First-principles data

Crystal & Symmetry & Case & Functional & Result \\
\hline
(100)-oriented NiCo2Fe2 surface & I4mm & 7.4 Å thick film & vdW-DF-cx & average DOS within approximately ±0.2 eV of the Fermi level 1.082 states/eV per atom; spin polarization ratio near the Fermi energy -58.54 %; largest on-site spin moment 2.937 μ_B \\
GaHf5 & Cmmm & - & SCAN+rVV10 & average DOS within approximately ±0.2 eV of the Fermi level 1.016 states/eV per atom \\
MnFePdNi & P3m1 & (11-20) surface, 7.7 Å film & r2SCAN & average DOS within approximately ±0.2 eV of the Fermi level 0.695 states/eV per atom; spin polarization ratio near the Fermi energy -51.05 %; largest on-site spin moment 4.082 μ_B \\
Pt2TiMgSr & I-4m2 & - & MGGAC & average DOS within approximately ±0.2 eV of the Fermi level 0.771 states/eV per atom \\
SnZrMg & - & (001)-oriented film, ~8 Å thick, indexed on the ordered crystal's axes, outermost Sn replaced by Pb & TM & average DOS within approximately ±0.2 eV of the Fermi level 0.741 states/eV per atom \\
(100)-oriented BiPd2Ca2 surface & P4/mbm & 3.9 Å thick film & PBEsol & average DOS within approximately ±0.2 eV of the Fermi level 0.536 states/eV per atom \\
(111)-oriented L12 Rh3Nb surface & - & 8.9 Å thick film & HSE12+SOC & average DOS within approximately ±0.2 eV of the Fermi level 0.596 states/eV per atom \\
Ni4Rh5 & I4/mmm & - & PBEsol & average DOS within approximately ±0.2 eV of the Fermi level 1.755 states/eV per atom; spin polarization ratio near the Fermi energy 0.09 %; VRH shear modulus G 118.3 GPa; E_VRH 306.8 GPa; elastic stiffness constant C11 432.2 GPa; elastic stiffness constant C12 136.7 GPa \\